Simulation summary

r2SCAN+SOC gives holes in CsTmS2 [R-3m] a Seebeck coefficient at 300 K (doping 1e+18 per cm³) of 522 μV/K, a Seebeck coefficient at 300 K (doping 1e+19 per cm³) of 330 μV/K, a Seebeck coefficient at 300 K (doping 1e+20 per cm³) of 166 μV/K and a Seebeck coefficient at 300 K (doping 1e+21 per cm³) of 62 μV/K.

r2SCAN+SOC predicts that hole-type charge carriers in Mg2Ba2As2O [C2/m] has a Seebeck coefficient at 300 K (doping 1e+18 per cm³) of 604 μV/K, a Seebeck coefficient at 300 K (doping 1e+19 per cm³) of 409 μV/K, a Seebeck coefficient at 300 K (doping 1e+20 per cm³) of 225 μV/K and a Seebeck coefficient at 300 K (doping 1e+21 per cm³) of 65 μV/K.

HSE06+SOC gives electrons in BaAl4O7 [C2/c] a Seebeck coefficient at 300 K (doping 1e+18 per cm³) of -384 μV/K, a Seebeck coefficient at 300 K (doping 1e+19 per cm³) of -196 μV/K and a Seebeck coefficient at 300 K (doping 1e+20 per cm³) of -59 μV/K.

HSE06+SOC predicts that holes in MgZn3O4 [Cm] has a Seebeck coefficient at 300 K (doping 1e+18 per cm³) of 651 μV/K, a Seebeck coefficient at 300 K (doping 1e+19 per cm³) of 454 μV/K, a Seebeck coefficient at 300 K (doping 1e+20 per cm³) of 266 μV/K and a Seebeck coefficient at 300 K (doping 1e+21 per cm³) of 117 μV/K.

r2SCAN+SOC gives electrons in the conduction band of MoY2SiO8 [I-4] a Seebeck coefficient at 300 K (doping 1e+18 per cm³) of -686 μV/K, a Seebeck coefficient at 300 K (doping 1e+19 per cm³) of -488 μV/K, a Seebeck coefficient at 300 K (doping 1e+20 per cm³) of -290 μV/K and a Seebeck coefficient at 300 K (doping 1e+21 per cm³) of -100 μV/K.

HSE06+SOC gives holes in SrTiO3 [Imma] a Seebeck coefficient at 300 K (doping 1e+18 per cm³) of 721 μV/K, a Seebeck coefficient at 300 K (doping 1e+19 per cm³) of 524 μV/K, a Seebeck coefficient at 300 K (doping 1e+20 per cm³) of 331 μV/K and a Seebeck coefficient at 300 K (doping 1e+21 per cm³) of 155 μV/K.

HSE06+SOC gives electrons in Ba3SeS2 [P-3m1] a Seebeck coefficient at 300 K (doping 1e+18 per cm³) of -498 μV/K, a Seebeck coefficient at 300 K (doping 1e+19 per cm³) of -302 μV/K, a Seebeck coefficient at 300 K (doping 1e+20 per cm³) of -126 μV/K and a Seebeck coefficient at 300 K (doping 1e+21 per cm³) of -33 μV/K.

r2SCAN+SOC gives electrons in the conduction band of Sc2BaF8 [C2/m] (remark: The electrons are so heavy that they may hop rather than move in bands, which the calculation assumes) a Seebeck coefficient at 300 K (doping 1e+18 per cm³) of -763 μV/K, a Seebeck coefficient at 300 K (doping 1e+19 per cm³) of -564 μV/K, a Seebeck coefficient at 300 K (doping 1e+20 per cm³) of -366 μV/K and a Seebeck coefficient at 300 K (doping 1e+21 per cm³) of -167 μV/K.

HSE06+SOC gives hole-type charge carriers in MgSe (magnesium selenide) [R3m] a Seebeck coefficient at 300 K (doping 1e+18 per cm³) of 577 μV/K, a Seebeck coefficient at 300 K (doping 1e+19 per cm³) of 381 μV/K, a Seebeck coefficient at 300 K (doping 1e+20 per cm³) of 199 μV/K and a Seebeck coefficient at 300 K (doping 1e+21 per cm³) of 58 μV/K.

r2SCAN+SOC predicts that electrons in the conduction band of CaCN2 (calcium carbodiimide) [R-3m] has a Seebeck coefficient at 300 K (doping 1e+18 per cm³) of -433 μV/K, a Seebeck coefficient at 300 K (doping 1e+19 per cm³) of -240 μV/K, a Seebeck coefficient at 300 K (doping 1e+20 per cm³) of -83 μV/K and a Seebeck coefficient at 300 K (doping 1e+21 per cm³) of -43 μV/K.

HSE06+SOC gives electrons in Si [Ia-3] a Seebeck coefficient at 300 K (doping 1e+18 per cm³) of -12 μV/K, a Seebeck coefficient at 300 K (doping 1e+19 per cm³) of -53 μV/K, a Seebeck coefficient at 300 K (doping 1e+20 per cm³) of -40 μV/K and a Seebeck coefficient at 300 K (doping 1e+21 per cm³) of -77 μV/K.

r2SCAN+SOC predicts that holes in InAl2Sb3 [Cc] (remark: The undoped crystal's own electrons and holes change the coefficient by 10 μV/K or more up to 10¹⁸ per cm³ at 900 K, and the second set's often at heavier doping and lower temperature too. Those values hang on the gap, and on giving electrons and holes the same relaxation time. r2SCAN usually makes a gap too narrow. HSE06 gives these bands a gap of 1.39 eV) has a Seebeck coefficient at 300 K (doping 1e+18 per cm³) of 428 μV/K, a Seebeck coefficient at 300 K (doping 1e+19 per cm³) of 236 μV/K, a Seebeck coefficient at 300 K (doping 1e+20 per cm³) of 84 μV/K and a Seebeck coefficient at 300 K (doping 1e+21 per cm³) of 29 μV/K.

r2SCAN+SOC gives electrons in the conduction band of AgTaO3 (silver tantalate) [R3c] a Seebeck coefficient at 300 K (doping 1e+18 per cm³) of -596 μV/K, a Seebeck coefficient at 300 K (doping 1e+19 per cm³) of -399 μV/K, a Seebeck coefficient at 300 K (doping 1e+20 per cm³) of -214 μV/K and a Seebeck coefficient at 300 K (doping 1e+21 per cm³) of -72 μV/K.

r2SCAN+SOC gives hole-type charge carriers in SnCdSbAs [Cc] (remark: The undoped crystal's own electrons and holes change the coefficient by 10 μV/K or more up to 10¹⁹ per cm³ at 300 K, up to 10¹⁹ at 600 K and up to 10²⁰ at 900 K, and the second set's often at heavier doping and lower temperature too. Those values, of which some even have their sign reversed, hang on the gap, and on giving electrons and holes the same relaxation time. r2SCAN usually makes a gap too narrow. HSE06 gives these bands a gap of 0.09 eV) a Seebeck coefficient at 300 K (doping 1e+18 per cm³) of 33 μV/K, a Seebeck coefficient at 300 K (doping 1e+19 per cm³) of 177 μV/K, a Seebeck coefficient at 300 K (doping 1e+20 per cm³) of 84 μV/K and a Seebeck coefficient at 300 K (doping 1e+21 per cm³) of 33 μV/K.

r2SCAN+SOC predicts that electrons in the conduction band of BiY3O7 [Cmcm] has a Seebeck coefficient at 300 K (doping 1e+18 per cm³) of -444 μV/K, a Seebeck coefficient at 300 K (doping 1e+19 per cm³) of -251 μV/K, a Seebeck coefficient at 300 K (doping 1e+20 per cm³) of -93 μV/K and a Seebeck coefficient at 300 K (doping 1e+21 per cm³) of -25 μV/K.

r2SCAN+SOC predicts that hole-type charge carriers in Al3Sr3Ge2SbO14 [P321] (remark: The holes are so heavy that they may hop rather than move in bands, which the calculation assumes) has a Seebeck coefficient at 300 K (doping 1e+18 per cm³) of 745 μV/K, a Seebeck coefficient at 300 K (doping 1e+19 per cm³) of 547 μV/K, a Seebeck coefficient at 300 K (doping 1e+20 per cm³) of 350 μV/K and a Seebeck coefficient at 300 K (doping 1e+21 per cm³) of 163 μV/K.